Calculated properties

r2SCAN+rVV10 predicts that MoF6 adsorbed on bare wurtzite ZnO(10-10) (coverage 0.75 per nm², reacted: split into MoOF5 (with O from the surface, on Zn) and F (on Zn), 1 Mo-F bond opened) (remark: not checked against measurements; other products may be lower) has an energy change on reactive adsorption of the gas-phase molecule (negative if exothermic) of -2.94 eV.
r2SCAN+rVV10 gives SiH$_3$(NiPr$_2$) on pristine rutile-type SnO$_2$(110) (coverage 0.78 per nm², reacted: split into SiC6H16N (on O) and H (on O), 1 Si-H bond opened) (remark: not checked against measurements; electrons probably enter the slab's conduction band, so it's sensitive to the cell and method; depends on the slab's thickness; other products may be lower) an energy change on reactive adsorption of the gas-phase molecule (negative if exothermic) of -3.82 eV.
RPBE-D3//r2SCAN+rVV10 gives W(CO)$_6$ on clean AlN(10$\bar{1}$0) (coverage 1.08 per nm², reacted: split into WC6O5 (on Al and N) and O (on Al), 1 C-O bond opened) (remark: not checked against measurements; other products may be lower) an energy change on reactive adsorption of the gas-phase molecule (negative if exothermic) of -5.26 eV.
rev-vdW-DF2//r2SCAN+rVV10 predicts that OH on GaN(0001) where there are three Cl to every four outermost Ga atoms (coverage 0.95 per nm², reacted: its O on 2 Ga, Cl came loose from the slab, and in the surface 3 Ga-Cl bonds opened) (remark: not checked against measurements; the slab has an unscreened polarization field; other products may be lower) has an energy change on reactive adsorption of the gas-phase molecule (negative if exothermic) of -2.00 eV.
r2SCAN+rVV10 predicts that EtOH adsorbed on bare amorphous Al2O3 (coverage 0.90 per nm², reacted: split into C2H5O (on Al) and H (on O), 1 O-H bond opened) (remark: not checked against measurements; one small patch, and a learned potential made the glass; other products may be lower) has an energy change on reactive adsorption of the gas-phase molecule (negative if exothermic) of -2.26 eV.
rev-vdW-DF2//r2SCAN+rVV10 predicts that SiH2(NHtBu)2 adsorbed on bare rutile TiO2(110) (coverage 0.65 per nm², reacted: its Si on 1 O, rearranged, and in the adsorbate 1 Si-H bond opened and 1 N-H bond formed) (remark: not checked against measurements; electrons probably enter the slab's conduction band, so it's sensitive to the cell and method; depends on the slab's thickness; other products may be lower) has an energy change on reactive adsorption of the gas-phase molecule (negative if exothermic) of -2.47 eV.
r2SCAN+rVV10 gives acetic acid adsorbed on bare tetragonal SrTiO3(001), TiO2-ended (coverage 0.83 per nm², reacted: split into C2H3O2 (on Ti) and H (on O), 1 O-H bond opened) (remark: the real surface's reconstruction is left out; other products may be lower) an energy change on reactive adsorption of the gas-phase molecule (negative if exothermic) of -2.35 eV.
RPBE-D3//r2SCAN+rVV10 gives SiMe3Cl adsorbed on GaAs(110), with one OH on each top Ga and one H on each top As (coverage 0.74 per nm², reacted: split into SiC3H9 (on O) and Cl (on Ga), 1 Si-Cl bond opened) (remark: not checked against measurements; the surface is metastable, as it has a lower form; other products may be lower) an energy change on reactive adsorption of the gas-phase molecule (negative if exothermic) of -1.30 eV.
r2SCAN+rVV10 gives CO adsorbed on the bare (111) surface of Si in a (2×2) adatom plus rest-atom reconstruction (coverage 0.65 per nm², reacted: its C on 2 Si, inserted into a surface bond, and in the surface 1 Si-Si bond opened) (remark: this method missed its lab check; other products may be lower) an energy change on reactive adsorption of the gas-phase molecule (negative if exothermic) of -0.67 eV.
rev-vdW-DF2 gives RuCp2 adsorbed on bare Rh(111) (coverage 1.01 per nm², reacted: split into RuC5H5 (on Rh) and C5H5 (on Rh), 5 Ru-C bonds opened) (remark: the same calculation in r2SCAN+rVV10 missed its lab check; other products may be lower) an energy change on reactive adsorption of the gas-phase molecule (negative if exothermic) of -2.78 eV.
vdW-DF2 predicts that MoF$_6$ adsorbed on bare Ti-terminated TiN(111) (coverage 1.08 per nm², reacted: split into MoF2 (on Ti) and 4 × F (on Ti), 4 Mo-F bonds opened) (remark: the same calculation in r2SCAN+rVV10 missed its lab check; other products may be lower) has an energy change on reactive adsorption of the gas-phase molecule (negative if exothermic) of -12.19 eV.
vdW-DF2 predicts that bis(cyclopentadienyl)ruthenium adsorbed on a bare Re(0001) slab (coverage 0.95 per nm², reacted: split into RuC10H8 (on Re) and 2 × H (on Re), 2 C-H bonds opened) (remark: the same calculation in r2SCAN+rVV10 missed its lab check; other products may be lower) has an energy change on reactive adsorption of the gas-phase molecule (negative if exothermic) of -0.90 eV.